CoGe (110)/Ge4As2Te7 (0001) interface by r²SCAN+rVV10 with HSE06 band edges (remark: this method failed a lab check: a barrier's change between two metals on one substrate) => barrier height ΦBn 0.23 eV
monoclinic Ca2O8Ti3 (space group C2/m), titanium-site niobium (Nb_Ti), Wyckoff site 4h, x = 0, y = 0.27, z = 0.5 by r²SCAN with HSE06 band edges (remark: further charges may be stable) => (+/0) charge transition level below the CBM 0.71 eV
monoclinic Ca5Sr (space group Cm) by r2SCAN => N(EF) 0.33 per eV per atom
Er2O2Se (0001)/GeSb2Te4 (0001) interface by r²SCAN+rVV10 with HSE06 band edges (remark: 4f levels left out; this method missed its lab check) => barrier height for holes going from Er2O2Se to GeSb2Te4 -0.22 eV, barrier height for electrons going from GeSb2Te4 to Er2O2Se 2.63 eV